Calculated properties

AuAgSc2 (Fm-3m) was studied in optB88-vdW, where its bulk modulus B equals 99 GPa. monoclinic ordered InP0.5As0.25Sb0.25 (C2, #5) was studied in PET-OMat-S (machine-learned potential), where its bulk modulus B equals 48 GPa.